the RhIrLa2Mg4 (010) surface [Amm2] (4.1 Å film) was studied in HSE06, where its calculated band gap equals 0.0 eV. Within HISS, the Y5LaAs6 (010) surface [C2/m] (6.2 Å film) is found to have a calculated band gap of 0.0 eV. Within HSE06, the SnPd2BaSb (100) surface [P4/nmm] (9.3 Å film) is found to have a calculated band gap of 0.0 eV. ScLa4 [I4/mmm] was studied in rMS-RPBEl, where its calculated band gap equals 0.0 eV. the Ga3PtNb2 (10-10) surface [P6_3/mmc] (13.4 Å film) was studied in HSE06, where its calculated band gap equals 0.0 eV. BaSrIn [F-43m] was studied in HSE03, where its calculated band gap equals 0.0 eV. Within r2SCAN, the Cu2Pd5Ti (100) surface [I4/mmm] (5.9 Å film) is found to have a calculated band gap of 0.0 eV. Tl2CSe3 [C2/c] was studied in revPBE0, where its calculated band gap equals 2.7 eV.